Relaxed structures from a DFT study of interstitial C near the interface of SiO2 on 4H-SiC(11-20)

They can include metastable forms and reference structures, such as a clean host or a free molecule. Learned potentials proposed many of the starting structures, and made any amorphous part.

A periodic cell (C81H4O57Si106, charge -4), relaxed in r2SCAN:
248
Lattice="10.6618 0 0 0 10.0772 0 0.455 0.5969 26.1351" pbc="T T T"
C 8.139 2.167 0.297
C 6.642 8.973 0.34
C 2.838 2.014 0.617
Si 6.282 7.31 0.62
Si 2.831 0.093 0.715
C 4.473 6.941 0.722
C 10.005 7.213 0.697
Si 6.317 2.521 0.81
Si 1.015 2.57 0.761
C 0.899 4.478 0.762
Si 4.542 5.068 0.779
Si 9.872 5.324 0.777
C 1.115 9.464 0.791
C 6.294 4.445 0.868
Si 1.138 7.625 0.889
C 6.196 10.049 0.993
Si 8.992 2.626 2.034
Si 10.698 0.087 2.23
C 0.1 1.984 2.24
C 7.232 6.987 2.23
Si 8.991 7.772 2.219
Si 3.652 2.636 2.259
C 3.617 4.498 2.284
C 9.012 4.538 2.26
Si 1.854 5.113 2.302
Si 7.232 5.118 2.335
Si 3.67 7.646 2.303
C 3.603 9.548 2.314
C 8.997 9.578 2.278
C 5.387 2.071 2.407
C 1.922 6.977 2.387
Si 5.308 0.209 2.467
Si 8.106 0.128 3.721
C 8.095 2.037 3.696
Si 2.719 0.099 3.824
C 2.734 1.997 3.79
Si 0.956 2.617 3.799
C 0.971 4.499 3.832
Si 4.544 5.146 3.815
Si 9.863 5.152 3.808
C 4.568 7.039 3.814
C 9.864 7.04 3.786
Si 0.972 7.669 3.84
Si 6.34 7.676 3.768
C 0.973 9.555 3.804
Si 6.324 2.661 3.853
C 6.32 4.534 3.862
C 6.315 9.56 3.858
C 10.742 2.007 5.343
Si 3.646 2.63 5.331
Si 8.97 2.638 5.286
C 3.649 4.521 5.346
C 8.978 4.526 5.346
C 7.214 7.061 5.33
Si 3.657 7.679 5.34
Si 8.984 7.695 5.319
C 8.963 9.582 5.334
Si 10.735 10.187 5.33
C 5.427 2.013 5.379
Si 1.873 5.152 5.351
Si 7.21 5.174 5.365
C 1.88 7.047 5.363
C 3.65 9.565 5.354
Si 5.436 10.193 5.381
C 2.751 2.018 6.875
C 8.084 2.02 6.857
Si 0.973 2.641 6.878
Si 6.31 2.646 6.899
C 0.99 4.528 6.888
C 6.318 4.536 6.899
Si 4.543 5.163 6.878
Si 9.875 5.164 6.869
C 4.551 7.056 6.87
C 9.876 7.06 6.866
Si 0.989 7.684 6.881
Si 6.331 7.689 6.867
C 0.98 9.572 6.88
C 6.319 9.571 6.905
Si 2.76 10.199 6.879
Si 8.093 10.196 6.866
C 5.418 2.024 8.438
C 10.75 2.028 8.432
Si 3.643 2.646 8.412
Si 8.976 2.653 8.399
C 3.655 4.534 8.418
C 8.994 4.54 8.408
Si 1.882 5.169 8.416
Si 7.221 5.174 8.421
C 1.884 7.061 8.414
C 7.219 7.064 8.402
Si 3.659 7.693 8.404
Si 8.989 7.696 8.399
C 3.654 9.577 8.412
C 8.981 9.581 8.414
Si 5.424 10.208 8.422
Si 10.751 10.213 8.424
C 2.748 2.018 9.945
Si 4.562 5.168 9.942
Si 9.884 5.179 9.932
C 4.567 7.06 9.919
C 9.896 7.071 9.937
Si 1.012 7.699 9.945
Si 6.339 7.699 9.929
Si 2.763 10.191 9.946
Si 8.099 10.215 9.945
C 8.083 2.035 9.951
Si 0.978 2.655 9.974
Si 6.308 2.66 9.965
C 0.998 4.542 9.966
C 6.341 4.542 9.955
C 0.988 9.586 9.954
C 6.313 9.588 9.965
Si 3.674 7.693 11.431
C 5.411 2.047 11.517
C 10.741 2.053 11.545
Si 3.642 2.656 11.46
Si 8.972 2.663 11.483
C 3.674 4.538 11.479
C 9.01 4.55 11.477
Si 1.91 5.185 11.492
Si 7.234 5.185 11.469
C 1.902 7.073 11.478
C 7.255 7.072 11.451
Si 9.017 7.719 11.472
C 3.649 9.573 11.491
C 8.988 9.598 11.474
Si 5.41 10.235 11.513
Si 10.752 10.234 11.48
C 4.638 7.022 12.911
C 2.706 2.015 12.951
C 8.045 2.016 13.018
C 6.357 4.547 13.037
Si 4.577 5.146 13.007
Si 9.932 5.206 12.976
C 9.933 7.09 13.016
Si 1.052 7.727 13.013
Si 6.39 7.724 12.959
C 0.982 9.602 13.027
C 6.304 9.599 13.019
Si 2.764 10.218 13.022
Si 8.07 10.183 13.006
Si 0.989 2.706 13.085
Si 6.291 2.662 13.069
C 1.065 4.601 13.072
Si 8.939 2.713 14.441
Si 3.849 7.672 14.401
Si 3.542 2.58 14.462
C 9.021 4.595 14.493
Si 7.268 5.281 14.501
C 7.249 7.136 14.521
C 2.064 7.192 14.54
Si 9.001 7.69 14.525
C 3.708 9.513 14.51
C 8.981 9.543 14.502
Si 10.686 10.195 14.524
C 5.321 2.015 14.584
C 10.683 2.014 14.614
C 3.705 4.487 14.603
Si 1.979 5.312 14.598
Si 5.421 10.222 14.573
H 8.495 9.922 15.406
H 2.829 2.102 15.663
O 4.753 7.247 15.747
O 0.949 5.043 15.841
O 6.184 9.463 15.849
O 5.416 2.687 15.939
O 6.424 4.987 15.877
Si 10.003 5.306 15.909
O 9.69 6.914 15.866
O 3.066 9.431 15.87
O 0.56 9.451 15.889
O 8.402 2.346 15.976
O 0.295 2.41 16.032
Si 4.966 4.282 15.985
Si 6.285 7.824 15.963
Si 1.778 8.384 15.957
Si 9.632 2.815 16.941
O 9.581 4.433 17.232
O 1.675 7.568 17.349
O 4.334 4.68 17.418
O 6.935 7.531 17.442
O 9.581 2.087 18.351
Si 1.784 7.865 18.92
Si 7.191 8.224 18.887
O 8.654 8.952 18.938
Si 4.598 4.356 18.962
O 5.895 9.178 19.147
O 3.371 8.097 19.183
O 0.707 9.047 19.243
O 4.129 2.854 19.263
O 6.176 4.463 19.294
O 3.694 10.488 19.615
Si 9.297 2.186 19.93
O 3.75 5.355 19.884
O 1.437 6.59 19.866
Si 4.441 9.104 19.851
Si 9.915 9.284 19.936
O 7.211 7.203 20.125
Si 3.363 1.833 20.221
O 1.781 2.132 20.206
O 7.76 2.58 20.226
O 9.713 0.724 20.45
Si 6.89 3.88 20.634
O 10.21 3.288 20.666
Si 2.497 5.784 20.802
Si 1.016 3.066 21.289
O 7.806 5.025 21.289
O 9.948 8.39 21.273
O 1.745 4.502 21.407
O 4.607 8.733 21.417
Si 7.23 6.504 21.582
O 5.703 3.613 21.691
O 3.806 1.877 21.766
O 3.076 6.679 22.016
O 5.719 6.484 22.161
O 6.279 1.254 22.383
Si 4.45 7.455 22.412
Si 5.127 2.369 22.55
O 1.035 2.351 22.738
O 8.174 7.21 22.661
Si 9.175 8.473 22.7
O 8.309 9.826 22.719
O 8.676 2.38 23.246
Si 7.645 1.113 23.264
O 4.412 7.936 23.935
O 10.217 8.338 23.916
O 4.686 2.774 24.031
Si 0.988 3.185 24.14
O 10.303 4.066 24.062
O 2.423 3.928 24.283
O 7.622 4.528 24.293
Si 8.846 3.429 24.549
O 7.114 1.222 24.735
Si 3.775 3.531 25.155
O 7.22 7.133 25.347
O 9.403 10.357 25.295
Si 10.332 9.063 25.385
O 4.369 4.999 25.538
Si 7.678 5.598 25.527
Si 3.968 8.288 25.454
O 1.101 9.881 25.522
O 0.827 2.429 25.558
O 3.964 9.928 25.588
O 9.29 5.625 25.708
O 2.468 7.688 25.712
H 5.846 2.839 25.856
H 1.909 5.47 26.043
Si 8.1 0.932 26.081

A periodic cell (C81H4O57Si106, charge -3, net moment 1 μB), relaxed in r2SCAN:
248
Lattice="10.6618 0 0 0 10.0772 0 0.455 0.5969 26.1351" pbc="T T T"
Si 6.282 7.441 0.384
C 2.768 2.032 0.607
Si 2.772 0.115 0.674
Si 4.556 5.088 0.742
C 4.489 6.953 0.674
C 10.024 7.146 0.746
Si 8.056 0.289 0.8
Si 0.945 2.597 0.79
C 0.908 4.486 0.81
C 6.317 4.455 0.817
Si 9.876 5.269 0.805
C 1.043 9.477 0.795
C 6.277 9.882 0.771
C 8.11 2.074 0.883
Si 6.384 2.564 0.855
Si 1.142 7.624 0.898
C 7.214 7.083 2.122
Si 3.659 2.635 2.241
Si 8.993 7.738 2.23
C 3.633 9.574 2.246
Si 0.07 0.13 2.271
Si 5.397 0.18 2.281
C 0.103 2.017 2.32
Si 8.984 2.688 2.282
C 3.647 4.506 2.272
C 9.007 4.598 2.328
Si 1.883 5.129 2.312
Si 7.225 5.184 2.285
Si 3.708 7.665 2.256
C 8.977 9.606 2.299
C 5.391 2.046 2.378
C 1.954 6.999 2.389
Si 6.355 7.717 3.717
Si 2.764 0.126 3.787
Si 8.098 0.172 3.814
C 2.758 2.021 3.799
Si 0.989 2.645 3.836
Si 6.327 2.671 3.845
C 6.335 4.564 3.834
Si 4.56 5.169 3.798
Si 9.883 5.196 3.841
C 4.588 7.068 3.792
C 9.883 7.089 3.808
Si 1.003 7.691 3.841
C 0.996 9.576 3.812
C 6.324 9.599 3.814
C 8.11 2.066 3.875
C 0.992 4.531 3.853
Si 0.106 0.139 5.348
Si 5.448 0.144 5.345
Si 3.666 2.654 5.331
C 3.669 4.547 5.346
Si 7.226 5.198 5.348
C 7.23 7.09 5.307
Si 3.683 7.7 5.323
Si 9.001 7.716 5.337
C 3.667 9.587 5.337
C 0.104 2.033 5.381
C 5.439 2.041 5.386
Si 8.991 2.67 5.381
C 9 4.561 5.381
Si 1.895 5.177 5.362
C 1.902 7.072 5.371
C 8.993 9.6 5.36
C 2.775 2.039 6.882
C 8.105 2.044 6.925
Si 1.001 2.663 6.899
Si 6.33 2.667 6.904
C 1.009 4.552 6.906
C 6.339 4.559 6.896
Si 4.564 5.184 6.874
Si 9.895 5.192 6.893
C 4.57 7.079 6.866
C 9.899 7.085 6.885
Si 1.013 7.705 6.889
Si 6.348 7.711 6.85
C 1.005 9.592 6.892
C 6.334 9.596 6.89
Si 2.783 10.221 6.871
Si 8.11 10.225 6.887
C 5.44 2.044 8.447
Si 3.666 2.663 8.413
Si 8.998 2.671 8.44
C 3.677 4.554 8.422
C 9.011 4.56 8.433
Si 1.904 5.188 8.428
Si 7.236 5.193 8.419
C 1.907 7.081 8.425
C 7.238 7.085 8.399
Si 3.683 7.709 8.399
Si 9.011 7.713 8.412
C 3.673 9.594 8.412
C 9.001 9.598 8.428
Si 5.446 10.225 8.417
Si 10.774 10.23 8.428
C 10.773 2.046 8.451
C 2.772 2.036 9.948
Si 4.578 5.187 9.947
C 4.585 7.078 9.923
Si 6.358 7.713 9.93
Si 2.782 10.212 9.947
C 8.104 2.048 9.981
Si 1.001 2.671 9.982
Si 6.33 2.672 9.974
C 1.019 4.558 9.977
C 6.354 4.558 9.963
Si 9.906 5.194 9.951
C 9.915 7.087 9.952
Si 1.029 7.714 9.954
C 1.005 9.602 9.965
C 6.333 9.602 9.963
Si 8.115 10.229 9.957
Si 3.694 7.702 11.441
C 5.433 2.055 11.523
C 10.761 2.065 11.548
Si 3.662 2.665 11.467
Si 8.991 2.675 11.502
C 3.69 4.548 11.489
C 9.027 4.563 11.493
Si 1.925 5.196 11.501
Si 7.25 5.194 11.483
C 1.921 7.085 11.487
C 7.272 7.085 11.459
Si 9.037 7.727 11.485
C 3.668 9.585 11.491
C 9.003 9.608 11.49
Si 5.43 10.241 11.504
Si 10.771 10.244 11.494
C 4.65 7.027 12.919
C 2.727 2.022 12.951
C 8.068 2.027 13.037
C 6.373 4.556 13.048
Si 4.593 5.15 13.022
Si 9.945 5.218 12.996
C 9.949 7.099 13.032
Si 1.068 7.732 13.026
Si 6.395 7.73 12.966
C 0.997 9.606 13.034
C 6.31 9.611 13.022
Si 2.772 10.222 13.022
Si 8.082 10.198 13.02
Si 1.012 2.711 13.081
Si 6.314 2.671 13.072
C 1.077 4.609 13.08
Si 3.857 7.674 14.41
Si 3.56 2.584 14.467
Si 8.966 2.715 14.465
C 9.033 4.597 14.511
Si 7.281 5.287 14.518
C 7.26 7.143 14.522
C 2.075 7.196 14.548
Si 9.014 7.694 14.546
C 3.717 9.515 14.515
C 8.991 9.548 14.509
Si 10.698 10.203 14.528
C 5.341 2.024 14.591
C 10.714 2.023 14.595
C 3.719 4.49 14.614
Si 1.991 5.317 14.615
Si 5.436 10.219 14.589
H 8.508 9.929 15.415
H 2.863 2.087 15.668
O 4.758 7.248 15.751
O 5.457 2.687 15.922
O 6.432 4.996 15.889
O 0.961 5.059 15.854
Si 10.013 5.306 15.937
O 9.692 6.914 15.885
O 3.071 9.442 15.863
O 0.57 9.461 15.89
O 6.193 9.46 15.856
O 8.467 2.326 16.002
O 0.361 2.434 15.99
Si 4.98 4.278 16.007
Si 6.291 7.817 15.969
Si 1.784 8.389 15.97
Si 9.719 2.794 16.948
O 9.617 4.411 17.249
O 4.337 4.628 17.438
O 6.941 7.497 17.429
O 1.652 7.571 17.353
O 9.797 2.018 18.324
Si 1.738 7.827 18.937
Si 7.168 8.161 18.894
Si 4.555 4.313 18.998
O 8.63 8.88 18.962
O 5.867 9.112 19.132
O 3.328 8.033 19.197
O 4.111 2.801 19.289
O 0.67 9.013 19.271
O 6.1 4.483 19.389
O 3.675 10.431 19.578
O 7.763 2.623 19.839
Si 4.41 9.043 19.837
Si 9.307 2.158 19.86
O 3.649 5.297 19.873
O 1.363 6.546 19.864
Si 9.877 9.25 19.96
O 7.164 7.117 20.106
Si 3.343 1.759 20.224
O 1.766 2.075 20.212
O 9.624 0.691 20.439
Si 6.902 3.759 20.618
O 10.201 3.237 20.655
Si 2.42 5.74 20.808
Si 0.997 3.001 21.295
O 7.748 4.946 21.325
O 9.918 8.391 21.323
O 1.695 4.452 21.438
O 4.593 8.682 21.399
Si 7.161 6.432 21.568
O 5.742 3.312 21.651
O 3.761 1.73 21.78
O 3.013 6.654 22.002
O 5.647 6.402 22.141
O 8.197 2.5 22.348
Si 4.4 7.409 22.396
Si 5.021 2.251 22.633
O 8.094 7.2 22.623
O 1.038 2.262 22.746
Si 9.109 8.444 22.728
O 8.3 9.839 22.783
O 6.049 1.035 22.9
Si 7.628 1.142 23.197
Si 8.556 3.317 23.77
O 10.085 3.841 23.765
O 4.363 7.907 23.908
O 4.534 2.868 24.018
O 10.115 8.327 23.975
Si 0.851 3.136 24.122
O 7.579 4.548 24.167
O 2.241 3.973 24.307
O 8.111 1.92 24.544
Si 3.627 3.592 25.151
O 7.357 7.074 25.298
Si 3.967 8.328 25.42
O 4.297 5.018 25.54
Si 7.773 5.52 25.487
Si 10.251 8.956 25.476
O 3.831 9.97 25.514
O 0.663 2.513 25.595
O 0.923 9.939 25.561
O 9.384 5.482 25.681
O 2.45 7.734 25.703
O 9.083 10.005 25.71
H 6.037 2.775 25.819
C 6.552 9.65 25.81
H 1.888 5.478 26.072

A periodic cell (C81H4O57Si106, charge -2), relaxed in r2SCAN:
248
Lattice="10.6618 0 0 0 10.0772 0 0.455 0.5969 26.1351" pbc="T T T"
Si 7.612 0.406 0.017
C 8.037 2.262 0.174
C 2.841 2.031 0.578
Si 2.853 0.111 0.667
Si 1.02 2.561 0.742
Si 6.309 2.755 0.706
Si 4.571 5.176 0.746
C 4.569 7.053 0.704
C 10.074 7.152 0.74
C 0.938 4.462 0.776
C 6.324 4.608 0.815
Si 9.924 5.292 0.796
Si 6.371 7.63 0.781
C 1.132 9.461 0.765
Si 1.193 7.618 0.891
C 6.569 9.385 1.094
C 7.848 10.081 1.761
Si 8.956 2.597 2.016
Si 0.102 0.06 2.228
C 0.086 1.954 2.211
Si 3.721 2.611 2.191
Si 5.527 0.091 2.313
C 5.495 2.005 2.255
C 3.684 4.499 2.253
C 9.031 4.518 2.264
Si 1.911 5.101 2.293
Si 7.261 5.149 2.332
C 7.299 6.997 2.307
Si 9.082 7.629 2.297
Si 3.729 7.684 2.284
C 3.692 9.582 2.253
C 1.989 6.974 2.388
C 9.08 9.42 2.383
Si 8.048 0.147 3.684
C 2.785 1.998 3.745
C 8.14 2.043 3.723
Si 2.791 0.104 3.776
Si 0.987 2.594 3.767
Si 6.362 2.621 3.789
C 1.018 4.475 3.821
C 6.346 4.508 3.84
Si 4.579 5.145 3.793
Si 9.908 5.108 3.816
C 4.609 7.04 3.809
C 9.942 6.988 3.843
Si 1.033 7.648 3.841
Si 6.382 7.683 3.817
C 1.021 9.539 3.796
C 6.305 9.54 3.92
C 0.121 1.994 5.33
C 5.449 2.003 5.344
Si 3.675 2.625 5.298
Si 9.007 2.627 5.286
C 3.682 4.516 5.336
Si 1.906 5.138 5.34
Si 3.696 7.673 5.33
Si 9.021 7.69 5.333
C 3.662 9.56 5.349
Si 0.095 10.174 5.319
C 9.015 4.509 5.359
Si 7.244 5.15 5.351
C 1.923 7.034 5.375
C 7.255 7.038 5.363
C 8.991 9.571 5.355
Si 5.444 10.18 5.378
C 2.783 2.01 6.857
C 8.115 2.01 6.858
Si 1.005 2.628 6.859
Si 6.34 2.632 6.866
C 1.016 4.518 6.888
C 6.347 4.522 6.893
Si 4.574 5.154 6.863
Si 9.903 5.158 6.869
C 4.582 7.048 6.875
C 9.909 7.051 6.888
Si 1.019 7.675 6.882
Si 6.358 7.679 6.872
C 1.004 9.563 6.883
C 6.339 9.563 6.919
Si 2.774 10.191 6.862
Si 8.121 10.189 6.864
C 5.447 2.018 8.425
C 10.776 2.017 8.423
Si 3.67 2.638 8.386
Si 9 2.64 8.389
C 3.682 4.527 8.412
C 9.014 4.529 8.415
Si 1.907 5.159 8.41
Si 7.24 5.162 8.41
C 1.913 7.055 8.426
C 7.246 7.055 8.42
Si 3.688 7.68 8.393
Si 9.02 7.685 8.406
C 3.672 9.568 8.416
C 9.002 9.571 8.43
Si 5.451 10.198 8.421
Si 10.775 10.197 8.407
C 2.776 2.017 9.93
C 8.109 2.025 9.948
Si 4.576 5.163 9.938
Si 9.908 5.168 9.934
C 4.584 7.057 9.929
Si 1.024 7.689 9.946
Si 6.36 7.688 9.937
Si 2.779 10.201 9.937
Si 8.113 10.205 9.944
Si 1.001 2.647 9.958
Si 6.333 2.647 9.954
C 1.021 4.535 9.964
C 6.352 4.535 9.961
C 9.916 7.062 9.952
C 1.002 9.581 9.963
C 6.336 9.577 9.968
Si 3.697 7.679 11.447
C 5.431 2.033 11.511
C 10.761 2.046 11.536
Si 3.655 2.645 11.451
Si 8.991 2.657 11.473
C 3.687 4.528 11.483
C 9.026 4.545 11.478
Si 1.921 5.174 11.49
Si 7.249 5.174 11.48
C 1.923 7.069 11.485
C 7.274 7.07 11.474
Si 9.044 7.702 11.477
C 3.668 9.569 11.486
C 8.998 9.588 11.491
Si 5.433 10.218 11.483
Si 10.772 10.223 11.494
C 2.723 2.007 12.941
C 4.644 7.007 12.926
C 8.07 2.02 13.013
C 6.37 4.545 13.043
Si 4.589 5.131 13.017
Si 9.942 5.204 12.983
C 9.948 7.086 13.029
Si 1.067 7.715 13.027
Si 6.378 7.712 12.974
C 0.99 9.592 13.039
C 6.297 9.604 13.02
Si 2.755 10.204 13.008
Si 8.075 10.199 13.012
Si 1.005 2.696 13.08
Si 6.318 2.663 13.057
C 1.072 4.593 13.071
Si 8.958 2.711 14.449
Si 3.855 7.658 14.418
Si 3.553 2.575 14.46
C 9.029 4.591 14.494
Si 7.279 5.28 14.513
C 7.256 7.141 14.526
Si 9.015 7.68 14.546
C 3.715 9.5 14.498
C 8.979 9.534 14.498
Si 10.688 10.192 14.536
C 5.34 2.023 14.591
C 10.7 2.012 14.61
C 3.714 4.478 14.605
Si 1.983 5.303 14.615
C 2.071 7.183 14.552
Si 5.437 10.207 14.596
H 8.492 9.907 15.406
H 2.854 2.071 15.659
O 0.952 5.032 15.848
O 4.759 7.253 15.76
O 3.051 9.463 15.824
O 5.449 2.682 15.908
O 6.432 4.987 15.879
Si 10.007 5.296 15.928
O 9.697 6.906 15.876
O 0.554 9.443 15.891
O 6.189 9.464 15.858
O 8.411 2.331 15.966
O 0.299 2.41 16.026
Si 4.976 4.279 16
Si 6.294 7.818 15.991
Si 1.781 8.387 15.971
Si 9.633 2.798 16.954
O 9.575 4.418 17.233
O 4.343 4.666 17.42
O 6.952 7.533 17.448
O 1.686 7.582 17.355
O 9.573 2.069 18.353
Si 1.775 7.874 18.939
Si 7.189 8.23 18.909
O 8.646 8.963 18.946
Si 4.591 4.361 18.982
O 5.883 9.175 19.132
O 3.359 8.115 19.182
O 4.093 2.868 19.257
O 6.17 4.462 19.302
O 0.688 9.044 19.251
O 3.697 10.504 19.621
Si 9.283 2.183 19.939
O 3.744 5.378 19.879
O 1.426 6.591 19.865
Si 4.435 9.114 19.856
Si 9.902 9.289 19.957
O 7.206 7.202 20.132
Si 3.326 1.843 20.215
O 1.741 2.128 20.188
O 7.746 2.574 20.224
O 9.711 0.731 20.462
Si 6.89 3.88 20.645
O 10.185 3.3 20.664
Si 2.487 5.79 20.806
Si 0.995 3.072 21.278
O 7.799 5.031 21.304
O 9.912 8.406 21.299
O 1.74 4.499 21.395
O 4.608 8.733 21.414
Si 7.212 6.509 21.596
O 5.7 3.582 21.684
O 3.736 1.917 21.767
O 3.058 6.69 22.022
O 5.69 6.458 22.139
Si 4.443 7.452 22.403
O 6.154 1.197 22.465
Si 5.063 2.379 22.55
O 0.995 2.37 22.736
O 8.1 7.28 22.684
Si 9.143 8.515 22.728
O 8.332 9.908 22.761
O 8.373 2.474 23.341
Si 7.507 1.087 23.359
O 4.456 7.937 23.927
O 10.197 8.317 23.933
O 4.64 2.855 24.016
O 10.22 4.073 23.998
Si 0.924 3.224 24.123
O 2.355 3.987 24.287
O 7.604 4.832 24.258
Si 8.718 3.603 24.512
O 6.992 0.982 24.848
Si 3.73 3.612 25.132
Si 4.022 8.341 25.431
Si 10.296 8.97 25.433
O 0.775 2.469 25.545
O 4.342 5.073 25.541
Si 7.741 5.872 25.525
O 7.457 7.482 25.524
O 0.992 9.912 25.548
O 3.997 9.981 25.529
O 9.153 10.068 25.45
O 9.34 5.649 25.713
O 2.527 7.723 25.708
H 5.853 2.979 25.768
H 1.929 5.462 26.048

A periodic cell (C81H4O57Si106, charge -2), relaxed in r2SCAN:
248
Lattice="10.6618 0 0 0 10.0772 0 0.455 0.5969 26.1351" pbc="T T T"
C 8.003 2.245 0.27
Si 2.794 0.131 0.635
C 2.83 2.052 0.568
Si 1.02 2.604 0.746
Si 6.289 2.793 0.717
Si 4.558 5.199 0.73
C 4.536 7.072 0.679
Si 6.353 7.642 0.743
C 0.93 4.492 0.783
C 6.311 4.638 0.822
Si 9.915 5.34 0.811
C 10.039 7.159 0.811
C 1.047 9.497 0.809
Si 1.108 7.646 0.861
C 6.683 9.399 0.983
C 8.293 9.384 1.046
Si 8.982 2.646 2.027
Si 5.571 0.098 2.227
C 0.1 1.992 2.229
C 5.495 2.015 2.25
Si 3.717 2.626 2.174
C 3.683 4.516 2.248
C 3.727 9.591 2.201
Si 0.115 0.098 2.281
C 9.019 4.533 2.277
Si 1.908 5.134 2.28
Si 7.251 5.169 2.329
C 7.274 7.013 2.3
Si 3.714 7.689 2.258
Si 9.062 7.652 2.299
C 1.979 7.008 2.361
C 9.045 9.486 2.368
C 2.799 2.01 3.739
C 8.131 2.014 3.696
Si 2.829 0.116 3.753
Si 8.134 0.112 3.798
Si 1.005 2.621 3.766
Si 6.359 2.629 3.779
C 1.026 4.497 3.821
C 6.347 4.513 3.839
Si 9.913 5.125 3.814
Si 4.581 5.156 3.783
C 4.611 7.056 3.797
Si 1.038 7.654 3.828
Si 6.389 7.681 3.796
C 1.052 9.553 3.813
C 6.361 9.568 3.848
C 9.943 6.998 3.862
C 0.135 2.003 5.328
C 5.465 2.011 5.336
Si 3.688 2.634 5.289
Si 9.017 2.626 5.269
C 3.691 4.524 5.332
Si 1.916 5.15 5.336
Si 7.248 5.153 5.344
Si 3.707 7.676 5.32
Si 9.04 7.667 5.339
C 3.699 9.566 5.327
Si 0.149 10.187 5.33
Si 5.474 10.195 5.34
C 9.018 4.506 5.353
C 1.935 7.044 5.37
C 7.263 7.048 5.355
C 9.037 9.564 5.352
C 2.799 2.015 6.849
C 8.131 2.011 6.846
Si 1.021 2.637 6.859
Si 6.354 2.638 6.86
C 1.028 4.524 6.886
C 6.359 4.526 6.89
Si 4.585 5.158 6.859
Si 9.914 5.154 6.867
C 9.924 7.05 6.895
C 4.594 7.053 6.869
Si 1.037 7.675 6.88
Si 6.37 7.679 6.867
C 1.032 9.565 6.887
C 6.361 9.566 6.891
Si 2.806 10.196 6.851
Si 8.14 10.194 6.865
C 5.464 2.019 8.417
C 10.794 2.02 8.421
Si 3.686 2.641 8.382
Si 9.017 2.642 8.385
C 3.696 4.53 8.409
C 9.027 4.53 8.413
Si 1.921 5.161 8.41
Si 7.253 5.163 8.408
C 1.929 7.057 8.425
C 7.26 7.057 8.416
Si 3.704 7.68 8.391
Si 9.035 7.682 8.41
C 3.693 9.57 8.406
C 9.024 9.572 8.418
Si 5.47 10.201 8.407
Si 10.8 10.202 8.408
C 2.793 2.018 9.924
C 8.125 2.025 9.942
Si 4.59 5.164 9.937
Si 9.923 5.167 9.935
C 4.6 7.058 9.928
Si 1.041 7.689 9.949
Si 6.375 7.688 9.936
Si 2.799 10.202 9.933
Si 8.131 10.206 9.939
Si 1.018 2.649 9.959
Si 6.349 2.648 9.95
C 1.036 4.536 9.963
C 6.367 4.536 9.958
C 9.932 7.062 9.953
C 1.021 9.581 9.961
C 6.354 9.578 9.955
Si 3.672 2.645 11.45
Si 3.714 7.678 11.45
C 5.449 2.033 11.505
C 10.778 2.046 11.534
Si 9.008 2.656 11.473
C 3.703 4.528 11.481
C 9.041 4.544 11.477
Si 1.936 5.174 11.492
Si 7.264 5.173 11.481
C 1.939 7.069 11.487
C 7.289 7.07 11.473
Si 9.06 7.7 11.48
C 3.686 9.569 11.481
C 9.015 9.587 11.484
Si 5.451 10.217 11.478
Si 10.79 10.222 11.494
C 2.74 2.005 12.938
C 4.659 7.007 12.929
C 8.087 2.018 13.011
C 6.386 4.544 13.042
Si 4.604 5.131 13.018
Si 9.957 5.202 12.987
C 9.965 7.084 13.03
Si 1.085 7.714 13.034
Si 6.394 7.711 12.978
C 1.007 9.59 13.036
C 6.313 9.602 13.014
Si 2.773 10.203 13.008
Si 8.091 10.198 13.009
Si 1.022 2.695 13.083
Si 6.335 2.662 13.056
C 1.087 4.593 13.071
Si 3.873 7.657 14.428
Si 3.57 2.573 14.458
Si 8.974 2.708 14.454
C 9.043 4.587 14.496
Si 7.293 5.279 14.517
C 7.272 7.14 14.529
C 3.73 9.499 14.499
C 8.996 9.531 14.493
Si 10.704 10.192 14.533
C 5.357 2.022 14.586
C 10.716 2.01 14.611
C 3.729 4.475 14.601
Si 1.998 5.301 14.62
C 2.087 7.183 14.562
Si 9.032 7.675 14.55
Si 5.454 10.205 14.596
H 8.507 9.907 15.399
H 2.87 2.067 15.654
O 0.967 5.023 15.848
O 4.782 7.257 15.767
O 3.067 9.464 15.825
O 5.465 2.679 15.902
O 6.443 4.985 15.88
Si 10.021 5.284 15.936
O 9.714 6.896 15.875
O 0.569 9.447 15.887
O 6.21 9.466 15.854
O 8.428 2.321 15.966
O 0.314 2.399 16.028
Si 4.987 4.276 16.004
Si 6.319 7.821 16.005
Si 1.794 8.39 15.986
Si 9.648 2.776 16.967
O 9.591 4.4 17.235
O 4.335 4.656 17.411
O 1.675 7.603 17.375
O 6.997 7.541 17.452
O 9.589 2.037 18.359
Si 4.579 4.343 18.978
Si 1.771 7.86 18.97
Si 7.201 8.183 18.953
O 8.667 8.882 19.074
O 5.898 9.136 19.143
O 3.352 8.125 19.192
O 3.988 2.887 19.257
O 6.168 4.378 19.256
O 0.68 9.002 19.342
O 3.764 10.509 19.628
O 3.793 5.409 19.874
O 1.442 6.546 19.855
Si 4.451 9.097 19.87
Si 9.284 2.147 19.95
O 7.149 7.112 20.133
Si 9.912 9.245 20.092
Si 3.306 1.819 20.233
O 1.708 2.027 20.213
O 7.74 2.521 20.204
O 9.712 0.712 20.506
Si 6.869 3.816 20.621
O 10.184 3.278 20.66
Si 2.509 5.754 20.797
Si 0.991 3.027 21.274
O 1.785 4.433 21.343
O 7.774 4.958 21.294
O 4.609 8.693 21.42
O 9.971 8.429 21.478
O 5.648 3.566 21.632
Si 7.195 6.433 21.606
O 3.705 1.907 21.785
O 3.05 6.65 22.029
O 5.681 6.416 22.182
O 6.141 1.206 22.44
Si 4.435 7.416 22.41
Si 5.053 2.368 22.545
O 8.062 9.757 22.635
O 8.129 7.15 22.678
O 0.98 2.37 22.752
Si 9.046 8.48 22.836
O 8.305 2.477 23.296
Si 7.499 1.026 23.373
O 4.424 7.928 23.927
O 4.623 2.897 23.997
O 10.178 4.061 23.992
Si 0.898 3.237 24.125
O 9.871 8.356 24.208
O 2.325 4.015 24.282
O 7.58 4.794 24.299
Si 8.688 3.56 24.482
O 6.786 1.12 24.816
O 9.089 10.573 24.775
Si 3.71 3.638 25.108
Si 3.963 8.357 25.411
O 4.322 5.096 25.536
Si 7.747 5.872 25.527
O 7.423 7.477 25.504
O 3.926 10 25.498
O 0.755 2.527 25.568
Si 9.863 9.272 25.642
O 9.334 5.639 25.735
O 2.45 7.792 25.671
O 0.683 10.073 25.734
H 5.841 3.024 25.773
Si 8.037 1.062 25.941
H 1.908 5.493 26.047
